compound  space group  system  theory  computed band gap [eV]
Au-Cu compound AuCu  -  (110) film, about 10 Å thick  DFT-PBE  0.00
indium gallium aluminum phosphide In₂Ga₂AlP₅  R3m  (112̄0) face, 7.9 Å film  HSEsol  1.97